Computed values

formula, symmetry, method, remark, mixing energy relative to Pb2Sn2SeTe3 and Pb2Sn2SeS3 in the R3m structure [meV per atom]
Pb4Sn4Se2Te3S3, Pm, sX-LDA, doubtful: it includes the strain energy of another functional's geometry, 29.91